Calculated properties

r2SCAN run on Ca3Ga3Ge2Pd in P31m, Sn substituting for Ge, 1 in 6 finished: lattice constant a = 6.988 Å, lattice constant c = 4.395 Å, mean distance from the doped site to its 9 nearest neighbours = 3.005 Å, change in volume per atom = 1.978 %